r²SCAN ΔSCF on r²SCAN+rVV10 geometries predicts that an Al atom (in C4H10AlO; bonded to O and C, and to 2 N of the surface) of reacted AlMe2(OiPr) (split into C4H10AlO (on Al and N) and CH3 (on Al)) on AlN(10-10) (clean surface) (θ = 0.59 nm⁻²) (remark: its lab check passed, but had no case like this; its calibration, in a metal, may not carry over; other products may be lower) has an EB(Al 2p3/2) (adsorbate-free surface E_vac = 0, calibrated to one experimental line) of 78.94 eV.